Calculated properties

Q: What does HSE06+rVV10 on r2SCAN+rVV10 geometries give for one Re atom on free-standing pristine monolayer GaS (remark: not checked against measurements; may not be converged; the highest hop lies on one face, not in the crossing)?
A: The activation energy for penetration of the sheet from its lowest-energy site is 4.07 eV.